Simulation summary

| compound | space group | observed | method | remark | result |
|---|---|---|---|---|---|
| GaSc7N7 | P4/nmm, no. 129 | - | DFT (r2SCAN) | - | elongation of the equilibrium shape 1; share of the equilibrium shape on its main form of face 95 % |
| Ba5Ag6C32 | P-3m1 | - | r2SCAN+rVV10 | - | elongation of the equilibrium shape 1; flatness of the equilibrium shape 8.92; share of the equilibrium shape on its main form of face 83 %; mean surface energy of the equilibrium shape 0.55 J/m²; sphericity of the equilibrium shape 0.46 |
| TaLa6O12 | R-3, no. 148 | - | DFT (r2SCAN) | - | elongation of the equilibrium shape 1.11; flatness of the equilibrium shape 1; share of the equilibrium shape on its main form of face 75 %; mean surface energy of the equilibrium shape 0.66 J/m²; formation energy of a 5 nm particle -3.434 eV per atom; sphericity of the equilibrium shape 0.86 |
| Th5La2NaCsSb8 | P2/m, no. 10 | - | r2SCAN+rVV10 | - | elongation of the equilibrium shape 1.01; flatness of the equilibrium shape 7.08; share of the equilibrium shape on its main form of face 75 %; mean surface energy of the equilibrium shape 0.25 J/m²; formation energy of a 5 nm particle -0.962 eV per atom |
| CaAl4O7 | C2/c | - | r2SCAN+rVV10 | with most of the surface rearranged | elongation of the equilibrium shape 1.15; flatness of the equilibrium shape 1.44; share of the equilibrium shape on its main form of face 27 %; mean surface energy of the equilibrium shape 1.42 J/m²; formation energy of a 5 nm particle -3.203 eV per atom; sphericity of the equilibrium shape 0.91 |
| alpha-cristobalite silicon dioxide | - | SiO2 (phase not stated): mean surface energy = 0.307 J/m² (silica) | r2SCAN+rVV10 | with most of the surface rearranged | elongation of the equilibrium shape 1; flatness of the equilibrium shape 1.28; share of the equilibrium shape on its main form of face 37 %; mean surface energy of the equilibrium shape 1.80 J/m²; formation energy of a 5 nm particle -2.847 eV per atom |
| HgFe4Mn | Cmcm, no. 63 | - | DFT (r2SCAN) | - | elongation of the equilibrium shape 1.02; flatness of the equilibrium shape 2.95; share of the equilibrium shape on its main form of face 60 %; mean surface energy of the equilibrium shape 0.95 J/m²; formation energy of a 5 nm particle 0.197 eV per atom; sphericity of the equilibrium shape 0.74 |
| Zr3O | R-3c, no. 167 | - | DFT (r2SCAN) | - | elongation of the equilibrium shape 1.07; flatness of the equilibrium shape 1; mean surface energy of the equilibrium shape 1.88 J/m²; formation energy of a 5 nm particle -1.257 eV per atom; sphericity of the equilibrium shape 0.96 |
| pilsenite (Bi4Te3) | - | - | r2SCAN+rVV10 | - | elongation of the equilibrium shape 1; flatness of the equilibrium shape 2.04; share of the equilibrium shape on its main form of face 41 %; mean surface energy of the equilibrium shape 0.36 J/m²; formation energy of a 5 nm particle -0.091 eV per atom; sphericity of the equilibrium shape 0.84 |
| V2TiC | Cmcm, no. 63 | - | DFT (r2SCAN) | - | elongation of the equilibrium shape 1.03; flatness of the equilibrium shape 1.1; share of the equilibrium shape on its main form of face 20 %; mean surface energy of the equilibrium shape 2.76 J/m²; formation energy of a 5 nm particle -0.192 eV per atom; sphericity of the equilibrium shape 0.97 |
| Mo3NaSe3 | Pnma, no. 62 | - | r2SCAN+rVV10 | - | elongation of the equilibrium shape 3.8; flatness of the equilibrium shape 1.29; share of the equilibrium shape on its main form of face 47 %; mean surface energy of the equilibrium shape 0.36 J/m²; formation energy of a 5 nm particle -0.636 eV per atom; sphericity of the equilibrium shape 0.72 |
| Ag3Rb4Cl10 | I4/mmm, no. 139 | - | r2SCAN+rVV10 | - | elongation of the equilibrium shape 1; flatness of the equilibrium shape 1.63; share of the equilibrium shape on its main form of face 47 %; mean surface energy of the equilibrium shape 0.24 J/m²; formation energy of a 5 nm particle -1.411 eV per atom |
| V17Si40 | C2, no. 5 | - | DFT (r2SCAN) | - | elongation of the equilibrium shape 1.01; flatness of the equilibrium shape 3.71; share of the equilibrium shape on its main form of face 65 %; mean surface energy of the equilibrium shape 1.04 J/m² |
| Hf4ScN4 | I4/m, no. 87 | - | DFT (r2SCAN) | - | elongation of the equilibrium shape 1; flatness of the equilibrium shape 1.01; share of the equilibrium shape on its main form of face 59 %; mean surface energy of the equilibrium shape 1.70 J/m²; formation energy of a 5 nm particle -1.556 eV per atom; sphericity of the equilibrium shape 0.83 |
| Y30CsN30 | C2/m, no. 12 | - | r2SCAN+rVV10 | - | elongation of the equilibrium shape 1.07; flatness of the equilibrium shape 2.37; share of the equilibrium shape on its main form of face 53 %; mean surface energy of the equilibrium shape 0.87 J/m²; formation energy of a 5 nm particle -1.798 eV per atom; sphericity of the equilibrium shape 0.73 |
| M'-gadolinium tantalate | - | - | DFT (r2SCAN) | - | elongation of the equilibrium shape 1.43; flatness of the equilibrium shape 1.18; share of the equilibrium shape on its main form of face 42 %; mean surface energy of the equilibrium shape 1.02 J/m²; formation energy of a 5 nm particle -3.403 eV per atom; sphericity of the equilibrium shape 0.88 |
| Zr5TlB8Bi | P-6m2, no. 187 | - | r2SCAN+rVV10 | - | elongation of the equilibrium shape 1; flatness of the equilibrium shape 7.49; share of the equilibrium shape on its main form of face 78 %; mean surface energy of the equilibrium shape 0.80 J/m² |
| Ni3CoSi4 | P21/m, no. 11 | - | DFT (r2SCAN) | - | elongation of the equilibrium shape 1.1; flatness of the equilibrium shape 1.09; share of the equilibrium shape on its main form of face 20 %; mean surface energy of the equilibrium shape 1.98 J/m²; formation energy of a 5 nm particle -0.282 eV per atom; sphericity of the equilibrium shape 0.94 |
| In14Ni12RbCs | P-3m1, no. 164 | - | r2SCAN+rVV10 | - | elongation of the equilibrium shape 1; flatness of the equilibrium shape 9.71; share of the equilibrium shape on its main form of face 84 %; mean surface energy of the equilibrium shape 0.29 J/m²; sphericity of the equilibrium shape 0.44 |
| Ti3HfN | Pmn21, no. 31 | - | DFT (r2SCAN) | - | elongation of the equilibrium shape 1.04; flatness of the equilibrium shape 1.08; share of the equilibrium shape on its main form of face 38 %; mean surface energy of the equilibrium shape 2.26 J/m²; formation energy of a 5 nm particle -0.565 eV per atom; sphericity of the equilibrium shape 0.95 |
| InY7N7 | I4/mmm, no. 139 | - | DFT (r2SCAN) | - | elongation of the equilibrium shape 1; flatness of the equilibrium shape 5.87; share of the equilibrium shape on its main form of face 74 %; mean surface energy of the equilibrium shape 0.40 J/m²; formation energy of a 5 nm particle -1.705 eV per atom; sphericity of the equilibrium shape 0.56 |
| La5W2O12 | C2/m | - | r2SCAN+U | - | elongation of the equilibrium shape 1.12; flatness of the equilibrium shape 1.2; share of the equilibrium shape on its main form of face 52 %; mean surface energy of the equilibrium shape 0.88 J/m²; formation energy of a 5 nm particle -3.183 eV per atom; sphericity of the equilibrium shape 0.90 |
| Ga8Li19C48 | P3m1, no. 156 | - | r2SCAN+rVV10 | - | elongation of the equilibrium shape 1; flatness of the equilibrium shape 8.98; share of the equilibrium shape on its main form of face 83 %; mean surface energy of the equilibrium shape 0.57 J/m²; sphericity of the equilibrium shape 0.46 |
| SnPb3Te4 | Pm-3m, no. 221 | - | r2SCAN+rVV10 | - | elongation of the equilibrium shape 1; flatness of the equilibrium shape 1; share of the equilibrium shape on its main form of face 53 %; mean surface energy of the equilibrium shape 0.38 J/m²; formation energy of a 5 nm particle -0.330 eV per atom; sphericity of the equilibrium shape 0.93 |
| Ti5N6 | C2/m, no. 12 | - | DFT (r2SCAN) | - | elongation of the equilibrium shape 1; flatness of the equilibrium shape 1.09; share of the equilibrium shape on its main form of face 54 %; mean surface energy of the equilibrium shape 1.26 J/m²; formation energy of a 5 nm particle -1.646 eV per atom; sphericity of the equilibrium shape 0.83 |
| Sn2Cs3Cl7 | I4/mmm, no. 139 | - | r2SCAN+rVV10 | - | elongation of the equilibrium shape 1.22; flatness of the equilibrium shape 1; share of the equilibrium shape on its main form of face 41 %; mean surface energy of the equilibrium shape 0.14 J/m²; formation energy of a 5 nm particle -1.753 eV per atom; share of the equilibrium shape on {001} 28 % |
| Pt9Co2 | C2/m, no. 12 | - | DFT (r2SCAN) | - | elongation of the equilibrium shape 1; flatness of the equilibrium shape 1.01; mean surface energy of the equilibrium shape 1.81 J/m²; formation energy of a 5 nm particle 0.126 eV per atom; sphericity of the equilibrium shape 0.91 |
| La2OTe2 | Pmmn | - | DFT (r2SCAN) | - | elongation of the equilibrium shape 1.09; flatness of the equilibrium shape 2.21; share of the equilibrium shape on its main form of face 49 %; mean surface energy of the equilibrium shape 0.46 J/m²; formation energy of a 5 nm particle -2.446 eV per atom; sphericity of the equilibrium shape 0.82 |
| clathrate-I Au3Ba4Ge20 | - | - | r2SCAN+rVV10 | - | elongation of the equilibrium shape 1; flatness of the equilibrium shape 1; mean surface energy of the equilibrium shape 0.88 J/m²; formation energy of a 5 nm particle -0.218 eV per atom; sphericity of the equilibrium shape 0.97; share of the equilibrium shape on {100} 3 % |
| Rh12Ca2As7 | P-6, no. 174 | - | r2SCAN+rVV10 | - | elongation of the equilibrium shape 1; flatness of the equilibrium shape 1.05; mean surface energy of the equilibrium shape 1.66 J/m²; formation energy of a 5 nm particle -0.506 eV per atom; sphericity of the equilibrium shape 0.96; share of the equilibrium shape on {0001} 3 % |
| La3MoO6 | R-3 | - | r2SCAN+U+rVV10 | - | elongation of the equilibrium shape 1; flatness of the equilibrium shape 1.05; share of the equilibrium shape on its main form of face 31 %; mean surface energy of the equilibrium shape 1.19 J/m²; formation energy of a 5 nm particle -3.151 eV per atom; sphericity of the equilibrium shape 0.92 |
| Rh3SrO6 | C2/m, no. 12 | - | DFT (r2SCAN) | - | elongation of the equilibrium shape 1; flatness of the equilibrium shape 1.43; share of the equilibrium shape on its main form of face 39 %; mean surface energy of the equilibrium shape 1.13 J/m²; formation energy of a 5 nm particle -1.282 eV per atom; sphericity of the equilibrium shape 0.88 |